First-principles data

We ran ωB97X-D3(BJ) on an intermediate of the gas-phase ligand exchange Rh(EtCp)(cod) + Al(CH3)3 → Rh(CH3)(cod) + Al(EtCp)(CH3)2 (singlet, with both the old and the new bonds; cod: 1,5-cyclooctadiene) and found that its Al-C distance (bond that the reaction forms) is 2.15 Å and its Al-C Mayer bond order (bond that the reaction forms) is 0.74. We ran ωB97X-D3(BJ) on the transition state of the gas-phase ligand exchange Rh(EtCp)(chd) + Al(CH3)3 → Rh(CH3)(chd) + Al(EtCp)(CH3)2 (singlet path, step 1 of 2; chd: 1,3-cyclohexadiene) and found that its Al-C distance (bond that the reaction forms) is 2.42 Å and its Al-C Mayer bond order (bond that the reaction forms) is 0.36. When the product complex of the gas-phase ligand exchange Al(CH3)2Cl + SiH2I2 → Al(CH3)ClI + SiH2ICH3 (singlet) is calculated with ωB97X-D3(BJ), the Al-C distance (bond that the reaction breaks) is 4.04 Å, the Al-C Mayer bond order (bond that the reaction breaks) is 0.00, the Si-I distance (bond that the reaction breaks) is 3.93 Å, the Si-I Mayer bond order (bond that the reaction breaks) is 0.03, the Al-I distance (bond that the reaction forms) is 2.49 Å and the Al-I Mayer bond order (bond that the reaction forms) is 1.07. We ran ωB97X-D3(BJ) on the transition state of the gas-phase protolysis Al(CH3CH(CH3)O)(CH3)2 + CH3C(O)OH → Al(CH3CH(CH3)O)(CH3C(O)O)(CH3) + CH4 (on the singlet surface) and found that its Al-C distance (breaking bond) is 2.09 Å, its Al-C Mayer bond order (breaking bond) is 0.70, its H-O distance (breaking bond) is 1.18 Å, its H-O Mayer bond order (breaking bond) is 0.52, its Al-O distance (forming bond) is 1.88 Å and its Al-O Mayer bond order (forming bond) is 0.67. When the pre-reactive complex for the protonolysis reaction Al(C2H5)(CH3O)2 + CH3OH → Al(CH3O)3 + C2H6 in the gas phase (calculated as a singlet) is calculated with ωB97X-D3(BJ), the Al-C distance (bond that the reaction breaks) is 1.95 Å, the Al-C Mayer bond order (bond that the reaction breaks) is 1.04, the H-O distance (bond that the reaction breaks) is 0.97 Å, the H-O Mayer bond order (bond that the reaction breaks) is 0.91, the Al-O distance (bond that the reaction forms) is 1.97 Å and the Al-O Mayer bond order (bond that the reaction forms) is 0.50. We ran ωB97X-D3(BJ) on the product complex of the gas-phase ligand exchange Ir(cod)Cp + Al(CH3)3 → Ir(CH3)(cod) + Al(CH3)2Cp (singlet; cod: 1,5-cyclooctadiene) and found that its Al-C distance (bond that the reaction forms) is 2.21 Å and its Al-C Mayer bond order (bond that the reaction forms) is 0.62. When the transition state of the gas-phase ligand exchange Co(CH2CHCH2)(CO)3 + Al(C2H5)3 → Co(C2H5)(CO)3 + Al(CH2CHCH2)(C2H5)2 (singlet path, step 2 of 2) is calculated with ωB97X-D3(BJ), the Al-C distance (bond that the reaction forms) is 2.39 Å and the Al-C Mayer bond order (bond that the reaction forms) is 0.70. We ran ωB97X-D3(BJ) on an intermediate of the gas-phase ligand exchange Rh(MeCp)(chd) + Al(CH3)3 → Rh(CH3)(chd) + Al(MeCp)(CH3)2 (singlet, with both the old and the new bonds; chd: 1,3-cyclohexadiene) and found that its Al-C distance (bond that the reaction forms) is 2.16 Å and its Al-C Mayer bond order (bond that the reaction forms) is 0.76. When the product complex for the gas-phase ligand-exchange reaction Al(CH3)2Cl + SiF4 → Al(CH3)ClF + SiF3CH3 (calculated as a singlet) is calculated with ωB97X-D3(BJ), the Al-C distance (bond that the reaction breaks) is 3.68 Å, the Al-C Mayer bond order (bond that the reaction breaks) is 0.00, the Si-F distance (bond that the reaction breaks) is 3.04 Å, the Si-F Mayer bond order (bond that the reaction breaks) is 0.04, the Al-F distance (bond that the reaction forms) is 1.68 Å and the Al-F Mayer bond order (bond that the reaction forms) is 0.99. When an intermediate of the gas-phase ligand exchange Sc(MeCp)3 + Al(CH3)3 → Sc(MeCp)2(CH3) + Al(MeCp)(CH3)2 (spin multiplicity 1, containing both the breaking and the forming bonds) is calculated with ωB97X-D3(BJ), the Al-C distance (bond that the reaction forms) is 2.14 Å and the Al-C Mayer bond order (bond that the reaction forms) is 0.71. We ran ωB97X-D3(BJ) on the gas-phase ligand exchange AlH(CH3)2 + GeH4 → AlH2(CH3) + GeH3CH3 and found that its Al-C distance (reacting bond in the first reactant) is 1.95 Å, its Al-C Mayer bond order (reacting bond in the first reactant) is 1.06, its Hirshfeld charge on the Al in the first reactant is 0.55 e, its Ge-H distance (reacting bond in the second reactant) is 1.53 Å, its Ge-H Mayer bond order (reacting bond in the second reactant) is 0.96 and its Hirshfeld charge on the Ge in the second reactant is 0.24 e.